Task: estimate the RPBE//r2SCAN+rVV10 result for the etch step (*O)3Si(OH) + HF(g) → (*O)2SiF(OH) + *OH (HF breaking the Si-O back bond, with a neighbouring group of the surface as the proton's relay) on (10-10) α-quartz SiO2 bearing 7.6 vicinal OH groups per nm² (simulation cell of 1.31 nm²) (remark: not checked against measurements).
Answer: binding energy of the reactant to the surface (negative if bound) -0.32 eV, energy of reaction (infinitely separated reactants to product) 0.18 eV and product energy relative to the separated reactants at the best site found -0.11 eV